At the HISS level, rhombohedral Ag3In2Sn3 (space group R-3m, #166) (remark: doubtful: it relaxed to a cell whose proportions differ from the given one's by over 8%) shows a V/N of 22.8 Å^3/atom.